{"compound": "silicon containing 10^18.8 boron atoms per cm³ as grown in a 10^−2.5 bar hydrogen ambient at 950 °C", "method": "r2SCAN", "remark": "in holes, at the solubility limit", "log10 doping limit (cm⁻³)": 19.73}